DFT results

Q: What does r2SCAN give for monoclinic SnSrCs$_{2}$GeSe$_{4}$ in Cm?
A: The ρ is 4.656 g/cm3, the average nearest-neighbour interatomic distance is 2.878 Å, the a is 18.12 Å, the cell parameter along the b axis is 4.188 Å, the lattice constant c is 9.109 Å and the lattice parameter β (conventional cell) is 117.3 degrees.

Q: What does r2SCAN give for orthorhombic ordered CdSnAs$_{1.5}$P$_{0.5}$ in Fmm2?
A: The ρ is 5.400 g/cm3, the average nearest-neighbour interatomic distance is 2.586 Å, the a is 8.443 Å, the cell parameter along the b axis is 8.497 Å, the lattice constant c is 12.31 Å and the mean As–neighbor distance (4 nearest neighbors) is 2.639 Å.

Q: What does r2SCAN give for monoclinic Ir$_{2}$Y$_{5}$LaO$_{14}$ in C2/m?
A: The ρ is 6.910 g/cm3, the average nearest-neighbour interatomic distance is 2.085 Å, the a is 7.361 Å, the cell parameter along the b axis is 10.50 Å, the lattice constant c is 7.409 Å and the lattice parameter β (conventional cell) is 90.16 degrees.

Q: What does PBEsol give for monoclinic Sn$_{2}$Ge$_{4}$Te$_{3}$S$_{3}$ in Pm?
A: The ρ is 5.548 g/cm3, the average nearest-neighbour interatomic distance is 2.545 Å, the a is 6.070 Å, the cell parameter along the b axis is 3.931 Å, the lattice constant c is 12.71 Å and the lattice parameter β (conventional cell) is 96.57 degrees.

Task: estimate the HSE06 result for In2CdGeSe4 in I-42m.
Answer: ρ 5.506 g/cm3, average nearest-neighbour interatomic distance 2.659 Å, a 8.107 Å, lattice constant c 6.705 Å and mean In–neighbor distance (10 nearest neighbors) 3.445 Å

Q: What does r2SCAN give for orthorhombic RuIr$_{3}$Sc$_{2}$As$_{4}$ in C222?
A: The ρ is 10.50 g/cm3, the average nearest-neighbour interatomic distance is 2.557 Å, the a is 5.736 Å, the cell parameter along the b axis is 10.25 Å, the lattice constant c is 5.737 Å and the mean Ru–neighbor distance (4 nearest neighbors) is 2.409 Å.

Q: What does r2SCAN give for orthorhombic PdNi$_{5}$Ge$_{3}$ in Amm2?
A: The ρ is 9.220 g/cm3, the average nearest-neighbour interatomic distance is 2.364 Å, the a is 2.994 Å, the cell parameter along the b axis is 11.29 Å, the lattice constant c is 6.585 Å and the mean Pd–neighbor distance (4 nearest neighbors) is 2.451 Å.

Q: What does r2SCAN give for monoclinic ordered Al$_{2}$Te$_{0.5}$S$_{1.5}$Se in Cm?
A: The ρ is 3.034 g/cm3, the average nearest-neighbour interatomic distance is 2.330 Å, the a is 12.49 Å, the cell parameter along the b axis is 7.027 Å, the lattice constant c is 7.035 Å and the lattice parameter β (conventional cell) is 119.8 degrees.

Task: estimate the HSE06 result for monoclinic CdK$_{2}$GeSe$_{2}$S$_{2}$ in C2.
Answer: ρ 3.748 g/cm3, average nearest-neighbour interatomic distance 2.576 Å, a 10.38 Å, cell parameter along the b axis 8.004 Å, lattice constant c 6.745 Å and lattice parameter β (conventional cell) 129.9 degrees

Q: What does r2SCAN give for orthorhombic Cu$_{2}$Pd$_{4}$ScY in Cmmm?
A: The ρ is 8.856 g/cm3, the average nearest-neighbour interatomic distance is 2.782 Å, the mean Sc–neighbor distance (12 nearest neighbors) is 2.820 Å and the mean Y–neighbor distance (12 nearest neighbors) is 2.859 Å.

Q: What does PBEsol give for orthorhombic GaAlNi$_{2}$Ca in F222?
A: The ρ is 5.212 g/cm3, the average nearest-neighbour interatomic distance is 2.513 Å, the mean Ga–neighbor distance (4 nearest neighbors) is 2.422 Å and the mean Al–neighbor distance (4 nearest neighbors) is 2.422 Å.

Q: What does r2SCAN give for V2WPd12 in I4/m?
A: The ρ is 11.83 g/cm3, the average nearest-neighbour interatomic distance is 2.703 Å, the a is 6.207 Å, the lattice constant c is 11.38 Å, the mean V–neighbor distance (12 nearest neighbors) is 2.732 Å and the mean W–neighbor distance (12 nearest neighbors) is 2.736 Å.